First-principles data

Calculations on Fe₆PtPdNi₂ (#99) (ε_biax = -4.5% in the (001) plane) with WC yield an average DOS within approximately ±0.2 eV of the Fermi level of 0.698 states/eV per atom, a spin polarization P close to the Fermi level of -49.04 % and a maximum local spin moment of 2.759 Bohr magnetons.
With r2SCAN, we obtain for ZrCoGa₂ (#63) an average DOS within approximately ±0.2 eV of the Fermi level of 0.466 states/eV per atom, a G_VRH of 77.21 GPa, a Young's modulus (Voigt–Reuss–Hill average) of 197.6 GPa, a Hill-averaged Poisson ratio of 0.280, an isotropic aggregate V_P of 5.645 km/s and a S-wave velocity of the polycrystalline material of 3.123 km/s.
Calculations on Mn₄GaC₂As (#187) with LDA yield an average DOS within approximately ±0.2 eV of the Fermi level of 0.792 states/eV per atom, a spin polarization P close to the Fermi level of -2.13 % and a maximum local spin moment of 1.368 Bohr magnetons.
With PBEsol, we obtain for Sc₄AsTe₄ (#12) an average DOS within approximately ±0.2 eV of the Fermi level of 0.312 states/eV per atom, a G_VRH of 37.81 GPa, a Young's modulus (Voigt–Reuss–Hill average) of 92.01 GPa, a Hill-averaged Poisson ratio of 0.217, an isotropic aggregate V_P of 4.321 km/s and a S-wave velocity of the polycrystalline material of 2.599 km/s.
With mBEEF, we obtain for LaCoBi₂ (#129) an average DOS within approximately ±0.2 eV of the Fermi level of 0.610 states/eV per atom, a spin polarization P close to the Fermi level of -48.51 % and a maximum local spin moment of 1.589 Bohr magnetons.
With LDA (VWN), we obtain for MgLuPd₄In₂ (#166) (-0.75% axial strain in the [0001] direction) an average DOS within approximately ±0.2 eV of the Fermi level of 0.375 states/eV per atom.
With PBEsol, we obtain for InGaAs2 (Cmmm) an average DOS within approximately ±0.2 eV of the Fermi level of 0.479 states/eV per atom.
Calculations on hcp Sn (P63/mmc) with AM05 yield an average DOS within approximately ±0.2 eV of the Fermi level of 0.513 states/eV per atom and a mean magnitude of the group velocity on the Fermi surface of 12.52 10⁵ m/s.
Calculations on PdIn₂F₅ (#123) (ε_biax = +2% in the (001) plane) with r2SCAN yield an average DOS within approximately ±0.2 eV of the Fermi level of 0.064 states/eV per atom, a strain energy of 0.782 meV per atom and an avg. in-plane stress (+ = tension) of 0.787 GPa.
Calculations on C₃Si₇ (#8) (ε_biax = +2.4% in the (001) plane) with PBEsol yield an average DOS within approximately ±0.2 eV of the Fermi level of 0.110 states/eV per atom, a strain energy of 12.05 meV per atom and an avg. in-plane stress (+ = tension) of 6.019 GPa.
With AM05, we obtain for RuCu₃Al₃ (#160) (+2% axial strain in the [11-20] direction) an average DOS within approximately ±0.2 eV of the Fermi level of 0.534 states/eV per atom.
Calculations on 1T-niobium diselenide (#164) ([0001]–[11-20] shear strain: +1.5%) with rev-vdW-DF2 yield an average DOS within approximately ±0.2 eV of the Fermi level of 0.582 states/eV per atom, a mean magnitude of the group velocity on the Fermi surface of 4.805 10⁵ m/s, a strain energy of 0.296 meV per atom and a τ of 0.303 GPa.
With PBEsol, we obtain for Si₅C₂Sn₃ (#8) (+1% axial strain in the [010] direction) an average DOS within approximately ±0.2 eV of the Fermi level of 0.189 states/eV per atom.
With r2SCAN, we obtain for Sc₄AgNi₂Hg (#166) an average DOS within approximately ±0.2 eV of the Fermi level of 0.671 states/eV per atom, a G_VRH of 35.03 GPa, a Young's modulus (Voigt–Reuss–Hill average) of 94.23 GPa, a C11 of 149.6 GPa, a C12 of 79.96 GPa and a C13 of 75.22 GPa.
With SOGGA11, we obtain for Mo₄NbN₄ (#87) an average DOS within approximately ±0.2 eV of the Fermi level of 0.383 states/eV per atom.
Calculations on Ni₂Cu₂Al₃ (#107) with rev-vdW-DF2 yield an average DOS within approximately ±0.2 eV of the Fermi level of 0.334 states/eV per atom.
With r2SCAN, we obtain for WAl₅ (#155) ((10-10)-plane biaxial strain: +2%, cell clamped out of plane) an average DOS within approximately ±0.2 eV of the Fermi level of 0.263 states/eV per atom, a strain energy of 12.72 meV per atom and an avg. in-plane stress (+ = tension) of 6.472 GPa.
Calculations on SrAg₄ (#139) with HSE06 yield an average DOS within approximately ±0.2 eV of the Fermi level of 0.309 states/eV per atom.
With rVV10, we obtain for NbW₂S₃Te₃ (#8) (ε_biax = +1.2% in the (100) plane) an average DOS within approximately ±0.2 eV of the Fermi level of 0.410 states/eV per atom, a strain energy of 1.640 meV per atom and an avg. in-plane stress (+ = tension) of 0.947 GPa.
With PBEsol, we obtain for LaCe₂In₂ (#44) (uniaxial strain ∥ [100]: +1.6%, transverse dimensions constant) an average DOS within approximately ±0.2 eV of the Fermi level of 2.524 states/eV per atom, a spin polarization P close to the Fermi level of 62.05 %, a maximum local spin moment of 0.701 Bohr magnetons, a strain energy of 1.286 meV per atom and a uniaxial stress (+ tensile, − compressive) of 0.997 GPa.
Calculations on BaLa₂Co (#166) with r2SCAN yield an average DOS within approximately ±0.2 eV of the Fermi level of 0.873 states/eV per atom, a mean magnitude of the group velocity on the Fermi surface of 3.277 10⁵ m/s, a C11 of 35.12 GPa, a C12 of 20.32 GPa, a C13 of 9.64 GPa and a C33 of 30.87 GPa.
With PBEsol, we obtain for Ti₃Te₄ (#12) an average DOS within approximately ±0.2 eV of the Fermi level of 0.825 states/eV per atom.
With rev-vdW-DF2+U, we obtain for LaMgBi₂ (#139) (remark: doubtful) an average DOS within approximately ±0.2 eV of the Fermi level of 0.537 states/eV per atom.
With HSE06, we obtain for Sc₂HfO (#194) an average DOS within approximately ±0.2 eV of the Fermi level of 0.581 states/eV per atom.